Calculated properties

Ag2Al2TeSe3 [Pm, No. 6] / GGA-PBEsol / longitudinal speed of sound in a polycrystal 3.694 km/s / transverse speed of sound in a polycrystal 1.753 km/s / elastic Debye temperature 198.7 K
Sc4AsSb2Bi [P2/m], -3.6% biaxial strain in the (001) plane / GGA-PBEsol (remark: without LO-TO splitting) / top optical phonon 269 cm-1
Ga7Sb5As2 [R3m] / r²SCAN / energy of formation -0.3 eV/atom
Bi4S4ICl3 [P3m1, No. 156] / HSE06+D3(BJ) / volume 28 Å³/atom
Gd3RhZn2 [P4/mmm, No. 123] / GGA-PBEsol / density 9.142 g/cm³ / mean distance to the nearest neighbour 3.001 Å / lattice constant a 3.505 Å / lattice constant c 10.43 Å / mean distance from the Gd site to its first shell of neighbours 3.177 Å
Mg2Cd3S3Te2 [R3m, No. 160] / LDA (remark: doubtful: the gap is so narrow that the bands may be crossed or inverted) / calculated smallest direct gap 0.030 eV
Al5N2As3 [R3m, No. 160] / r²SCAN (remark: without LO-TO splitting) / top optical phonon 697 cm-1
RbNaBe2P2 [P4mm, No. 99] / r2SCAN+D4 / mean electron mass 0.31 m_e